| Formula | Symmetry | Theory | Result |
|---|---|---|---|
| Ca2GeO10PbZr2 | #1 | r2SCAN | mean bond length at the Pb site for 4-fold coordination 2.088 Å |
| BaC4N4PbS4 | #5 | r2SCAN | mean bond length at the Pb site for 4-fold coordination 2.688 Å; mean bond length at the Ba site for 4-fold coordination 2.831 Å |